DFT results

DFT-PBEsol run on Nb₈V₂Mo(100) surface (C2/m), 15.1 Å slab finished: workfunction = 4.05 eV
DFT-HSE06 run on BaCoSi2 (Pmmn), (100) surface, 3.9 Å film finished: calculated bandgap = 0.00 eV
GAM run on HfPo (Fm-3m), (001) surface, 11.9 Å film finished: average DOS within approximately ±0.2 eV of the Fermi level = 0.940 states/eV per atom
r²SCAN+D3(BJ)-ATM run on MgZn₂SSe₂(010) surface (Imm2), 10.0 Å slab finished: calculated bandgap = 2.61 eV
DFT-r2SCAN run on LaFeCoB2 (I-4m2) finished: cell parameter a = 3.653 angstrom, c lattice constant = 10.04 angstrom, density ρ = 6.826 g cm⁻³, nearest-neighbor distance averaged over all atoms = 2.198 angstrom, minimum distance between any two atoms = 1.971 angstrom
DFT-HSE06 run on HgZn₂SSe₂(010) surface (Cm), 6.0 Å slab finished: ionisation energy = 6.23 eV
GAM run on MgYAg₆ (C2/m), substitutional Ta on the Y site (TaY), 1 out of 4 finished: average DOS within approximately ±0.4 eV of the Fermi level = 0.366 states/eV per atom
DFT (LDA) run on γ-gallium(II) selenide, substitutional Ir on the Ga site (IrGa) (site 2 of 2), 1 out of 14 finished: net spin magnetic moment per cell = 1.998 μ_B, highest spin moment of any atom = 0.829 μ_B